The band of the Si-O stretch of OH bonded to Hf and Si (one mode per cell) at the reacting site after the step Si-O-H* + HfCl4 → Si-O-HfCl3* + HCl (earlier: SiCl4 binds at O-H and loses Cl as HCl, then H2O replaces the grafted group's Cl with OH, releasing HCl (three times)) on (101) surface of α-cristobalite SiO2 with 4.9 Q³ silanols/nm² (1.6 nm² surface cell) was studied in PBEsol (remark: the product may have lower forms), where its mean length of the bonds involved in the stretch equals 1.683 Å.